| Crystal | Symmetry | Theory | Total (electronic + ionic) dielectric constant |
|---|---|---|---|
| CdAlGaS4 | I-4 | DFT (PBEsol) | 8.9 |
| Na2MgSe2 | P-4m2 | DFT (PBEsol) | 7.1 |